Simulation summary

Compound  Functional  Remark  Hf-Br distance in the transition state (breaking bond) [Å]  Magnitude of the transition state's imaginary frequency (rigid slab) [cm-1]  Net Bader charge on the adsorbate in the transition state [e]  Zero-point correction to the forward barrier [eV]
surface reaction Hf(HBr)(NH)_ads → Hf(NH)_ads + HBr_ads at the Hf/N-terminated (100) surface of HfN  rev-vdW-DF2  the program warned about an electronic state; a lower path, on which other bonds change too, may exist; a reactant or product has no intact minimum  3.40  48  -0.64  0.02